DFT results

According to optB88-vdW//rev-vdW-DF2, dissociation of adsorbed C2H4 into 2 adsorbed CH2 on Ru(10-11) (remark: not checked against measurements) has a ΔE_rxn (species adsorbed separately) of -0.19 eV.

According to r2SCAN+rVV10, the reaction Ru(tmm)(CO)3 → Ru(tmm)(CO)2* + CO* (Ru(tmm)(CO)3 = tricarbonyl(trimethylenemethane)ruthenium) at a full inhibitor layer of trichloro(propyl)silane (bound by Si(nPr)Cl3 → SiC3H7Cl2* + Cl*; 1.7 per nm²) on bare TiN(100) (1.78 nm² cell) (remark: not checked against measurements) has an energy of the adsorbed products relative to the separated reactants of -0.60 eV.

At the RPBE//rev-vdW-DF2 level, the elementary step *Si3H8 → *SiH3SiHSiH3 + *H on the Si/Ti-terminated (131) facet of TiSi2 (C54 structure, a < b < c) (remark: not checked against measurements) shows a ΔE_rxn (species adsorbed separately) of -0.61 eV.

At the r2SCAN+rVV10//rev-vdW-DF2 level, the dissociation of adsorbed BH2Cl into adsorbed BHCl and H on Mo(110) (remark: not checked against measurements) shows a ΔE_rxn (species adsorbed separately) of -0.08 eV.

According to optB88-vdW//r2SCAN+rVV10, the reaction F* + HfCp(NMe2)3 → NMe2* + Hf(C5H5)F(NMe2)2 (HfCp(NMe2)3 = (cyclopentadienyl)tris(dimethylamido)hafnium) on amorphous SiO2 slab terminated by 4.1 F per nm² (1.45 nm² periodic slab model) (remark: not checked against measurements; one patch of a glass that a learned potential made; the slab has a lower form) has an energy of the adsorbed products relative to the separated reactants of -1.50 eV, a reaction energy including product desorption, relative to the separated reactants of -0.67 eV and a by-product desorption energy of 0.83 eV.

According to r2SCAN+rVV10//rev-vdW-DF2, the dissociation of adsorbed AlHF2 into adsorbed AlF2 and H on Ir(111) (remark: this method puts whole depositions too far uphill; a bond is so stretched that an adsorbate may be little more than its pieces) has a ΔE_rxn (species adsorbed separately) of 0.17 eV.

According to r2SCAN+rVV10//rev-vdW-DF2, the reaction Rh(CO)* → Rh* + CO* on Rh(211) (remark: this method puts whole depositions too far uphill; the slab's lower magnetic state isn't used) has a ΔE_rxn (species adsorbed separately) of -0.03 eV.

At the ωB97M-V//r2SCAN+rVV10 level, the reaction B2H6 → B2H5* + H* (opening one of the surface's Si-Si bonds) on Si(110), with one H on each top Si atom (1.25 nm² cell) (remark: not checked against measurements) shows an energy of the adsorbed products relative to the separated reactants of 0.48 eV.

According to optB88-vdW//rev-vdW-DF2, CH3OH* dissociation to CH2OH* + H* on Si-terminated IrSi(011) (cell axes ordered b < a < c) (remark: not checked against measurements) has a ΔE_rxn (species adsorbed separately) of 0.35 eV.

At the HSE06-D3(BJ)//r2SCAN+rVV10 level, the reaction Hhfac → C5HO2F6* + H* (Hhfac = hexafluoroacetylacetone (enol)) on amorphous Si3N4 surface with 4.3 NH2 nm⁻² and 4.3 NH nm⁻² (1.16 nm² periodic slab model) (remark: not checked against measurements; its edge-sharing tetrahedra may be unusually reactive; one patch of a glass that a learned potential made; the slab has a lower form) shows an energy of the adsorbed products relative to the separated reactants of -1.32 eV.

At the ωB97M-V//r2SCAN+rVV10 level, the reaction [C4H10O3P]H* + Hf(NMe2)4 → [C4H10O3P]Hf(NMe2)3* + HNMe2 (Hf(NMe2)4 = tetrakis(dimethylamido)hafnium) at a full inhibitor layer of butylphosphonic acid (bound by BuPO3H2 + OH* → PC4H10O3* + H2O; 3.3 per nm²) on amorphous HfO2 with 6.7 OH per nm² (1.19 nm² cell) (remark: not checked against measurements; one patch of a glass that a learned potential made; the separated products may be too high) shows a reaction energy including product desorption, relative to the separated reactants of -1.02 eV.

At the optB88-vdW//r2SCAN+rVV10 level, the reaction Hf(NO3)4 → HfN4O12* (with its ring open) at a full inhibitor layer of butanethiol (bound by BuSH → C4H9S* + ½ H2; 6.1 per nm²) on Cu(111) (clean surface) (1.48 nm² periodic slab model) (remark: not checked against measurements; a product has no bond to the surface, and might desorb; a surface atom is drawn up, over an unknown barrier) shows an energy of the adsorbed products relative to the separated reactants of 0.02 eV.

At the r2SCAN+rVV10 level, the etch step O3(g) → 3 O (each on 3 W) (O3 breaking its O-O bond) on clean W(110) slab (in-plane supercell area: 1.13 nm2) (remark: not checked against measurements) shows a reaction energy referenced to the separated reactants of -14.95 eV.